Calculated properties

We ran transition-state theory on optB88-vdW//r2SCAN+rVV10 (no better than guessing on published processes) on the initial uptake of RuO4 with no inhibitor on bare Ru(0001) versus hydroxylated rutile SnO2(110), with 4.7 terminal OH and 4.7 bridging OH per nm² (precursor at 10 Pa) (remark: r2SCAN+rVV10 missed its lab check on sticking probabilities; first steps on ideal surfaces, not a film's selectivity; the limits are for a further step that takes 1 s or no time; this approach missed its lab check on selectivity; uptake on Ru(0001) may be too high) and found that its lower bound on the uptake rate on Ru(0001) relative to that on SnO2 at 150 °C, as log10 is 12.3, its lower bound on the uptake rate on Ru(0001) relative to that on SnO2 at 250 °C, as log10 is 10.8, its lower bound on the uptake rate on Ru(0001) relative to that on SnO2 at 350 °C, as log10 is 9.8, its upper limit of the common logarithm of the uptake rate on Ru(0001) divided by that on SnO2, 150 °C is 24.9, its upper limit of the common logarithm of the uptake rate on Ru(0001) divided by that on SnO2, 250 °C is 23.4 and its upper limit of the common logarithm of the uptake rate on Ru(0001) divided by that on SnO2, 350 °C is 22.3.